Computed values

crystal  system  functional  remark  E_sub (Mo from Mo(s), Ni to FM Ni(s)) [eV]
Ni-terminated δ-Ni2Si(100) with Mo substituted for one first-layer Ni atom  crystal axes b, a, c in order of increasing length  BEEF-vdW on rescaled rev-vdW-DF2 geometries  the same calculation in rev-vdW-DF2 missed its lab check on pure metals; the clean slab may be magnetic  1.68